Within r2SCAN+U, CoPO4·H2O (C2/c) is found to have a cell volume per atom of 9.7 Å^3/atom.

Nb7C3Te8 (P-3m1) was studied in GGA-PBE, where its computed band gap equals 0.00 eV.

CoB2O4 (I-42d) (double counting: following, kelvin: 600) was studied in PBEsol+DMFT at 600 K, where its proportion of states on the magnetic ions at the poorer edge of the DMFT band gap, defined as 0 if the gap is absent or set by a broad band equals 85 % and its DMFT average long-lived local moment per Co atom equals 2.9 Bohr magnetons.

LuRhGe (Pnma) was studied in r²SCAN, where its net magnetization equals 0.00 μB per atom.

Within r²SCAN, ZrCo2CuB2 (Cmmm) is found to have a calculated density of 7.73 g/cm³, a formation energy with respect to competing phases of 242 meV per atom, a cohesive energy (E_coh) of 5.53 eV/atom and an electronic density of states at the Fermi level N(EF) of 0.51 per eV per atom.

Within GGA-PBE, Ba3P4O13 (P-1) is found to have a heat of formation of -2.55 eV/atom.

Within GGA-PBE, MgAgAs-type LuPtSb is found to have a net magnetization of 0.00 μB per atom.

Within r2SCAN+U, SrFe2O4 (F-43m) is found to have a net magnetization of 0.00 μB per atom.